Calculated properties

crystal  space group  system  functional  remark  result
Ba2Sr4Bi3O2(100) slab  I4/mmm, No. 139  film thickness 7.6 Å  TM  -  density of states within about 0.2 eV of the Fermi energy 0.636 states/eV per atom
La4PdNi(101) slab  P4/mcc, No. 124  film thickness 7.1 Å  DFT (PBEsol)  -  density of states within about 0.2 eV of the Fermi energy 1.138 states/eV per atom
Ti3VC2N2  Cm  -  BEEF-vdW  -  density of states within about 0.2 eV of the Fermi energy 0.440 states/eV per atom
RuCo2Ni2Al5(11-20) slab  Cm, No. 8  film thickness 6.1 Å  DFT (PBEsol)  -  density of states within about 0.2 eV of the Fermi energy 0.666 states/eV per atom; highest spin moment of any atom 0.000 μB
fcc Co(111) slab  -  film thickness 8.0 Å  DFT (PBEsol)  -  density of states within about 0.2 eV of the Fermi energy 0.786 states/eV per atom; DOS spin polarization near E_F -61.75 %; highest spin moment of any atom 1.710 μB; atomic orbital magnetic moment (most magnetic element) 0.072 μB
YNi2Zn4  -  (100) surface slab, thickness ≈ 10 Å, indices referred to the ordered cell, Hg substituted for the outermost Zn  HISS  doubtful  density of states within about 0.2 eV of the Fermi energy 0.408 states/eV per atom
EuCuGa3(100) slab  I4mm, No. 107  film thickness 6.3 Å  DFT (PBEsol)  not the ground state; doubtful  density of states within about 0.2 eV of the Fermi energy 0.977 states/eV per atom
TaMn  Pm-3m, No. 221  -  HISS  -  density of states within about 0.2 eV of the Fermi energy 0.159 states/eV per atom; mean Fermi velocity ⟨v_F⟩ 8.088 10⁵ m/s
Fe3PtNi2(110) slab  P4/mmm, No. 123  film thickness 5.5 Å  DFT-LDA  -  density of states within about 0.2 eV of the Fermi energy 1.108 states/eV per atom; highest spin moment of any atom 3.134 μB
Hf2MoRu(110) slab  P4/mmm, No. 123  film thickness 11.4 Å  DFT (PBEsol)  -  density of states within about 0.2 eV of the Fermi energy 1.160 states/eV per atom
CuAs2Se  P3m1, No. 156  2D slab, layer number N = 1  HSE06+D3(BJ)  -  density of states within about 0.2 eV of the Fermi energy 0.370 states/eV per atom
Ba5ZnIn2  -  (010) film, about 7 Å thick (on the ordered crystal's own axes), with Sr for the outermost Ba  DFT (PBEsol)  -  density of states within about 0.2 eV of the Fermi energy 0.781 states/eV per atom
Sr2Ni3(10-10) slab  P-3m1, No. 164  film thickness 10.5 Å  DFT (PBEsol)  doubtful: the cells may be in different spin or electronic states, so their differences needn't come from the stated change  density of states within about 0.2 eV of the Fermi energy 1.219 states/eV per atom
SrPdNiAl5  Imm2, No. 44  -  DFT (PBEsol)  -  density of states within about 0.2 eV of the Fermi energy 0.336 states/eV per atom; Voigt–Reuss–Hill shear modulus 50.93 GPa; Hill-averaged Young's modulus 127.0 GPa; Poisson's ratio ν_H in the Hill approximation 0.247; longitudinal wave velocity of the polycrystalline aggregate 5.804 km/s; polycrystalline transverse sound velocity 3.365 km/s
ScIrAl2(001) slab  Cmcm, No. 63  film thickness 10.5 Å  r²SCAN+SOC  -  density of states within about 0.2 eV of the Fermi energy 0.485 states/eV per atom
WPt5Cu4  P4/mmm  -  r²SCAN+SOC  -  density of states within about 0.2 eV of the Fermi energy 0.689 states/eV per atom